With MACE-MPA-0 (machine-learned potential), we obtain for Ag3NO3S in R3c an energy of formation of -0.47 eV/atom.
With GGA-PBEsol, we obtain for CuHfO3 in R3c an energy of formation of -2.21 eV/atom.
With HSE, we obtain for HgMg2ZnSeTe3 in Amm2 an energy of formation of -0.77 eV/atom.
With DFT-LDA, we obtain for BaPdLiGa in R3m an energy of formation of -0.52 eV/atom.
Calculations on Ti3TeS5 in Cm with rVV10 yield an energy of formation of -1.17 eV/atom.
In the lab, SrO2 (I4/mmm) shows a formation enthalpy of -153.6 kcal/mol (298 K). With BEEF-vdW, we obtain for SrO2 in Immm an energy of formation of -2.02 eV/atom.
With r²SCAN, we obtain for BaLaCuO4 in I4mm an energy of formation of -2.41 eV/atom.
With OFR2, we obtain for SrHg2Ge2 in I4/mmm an energy of formation of -0.22 eV/atom.
With GAM, we obtain for SrCuZnGa2 in I-4m2 an energy of formation of -0.06 eV/atom.
With mBEEF, we obtain for Hf3Au2 in I4/mmm an energy of formation of -0.46 eV/atom.
Calculations on La2RhAu in Amm2 with GGA-PBEsol yield an energy of formation of -0.73 eV/atom.
Calculations on RbRhS2 in R3m with PET-MAD-S 1.6+D3(BJ) (machine-learned potential) yield an energy of formation of -1.00 eV/atom.
Calculations on CdHg2ZnS4 in Amm2 with r²SCAN yield an energy of formation of -0.55 eV/atom.
Calculations on Pt6AgSb in Fm-3m with r²SCAN yield an energy of formation of -0.12 eV/atom.
Calculations on HfSnSe3S in Cm with PET-OMat-S+D3(BJ) (machine-learned potential) yield an energy of formation of -0.92 eV/atom.
Calculations on Pb4Ir2Pt2C3N in Fmmm with r²SCAN yield an energy of formation of 0.63 eV/atom.